At the CHGNet 0.3.0 (machine-learned potential) level, trigonal ordered Ga$_{0.25}$In$_{0.75}$As in P$\bar{3}$m1, trigonal (shear strain of +3% between the [1$\bar{1}$00] and [0001] directions) shows an energy relative to the unstrained cell of 0.364 meV/atom and a shear stress of 0.142 GPa.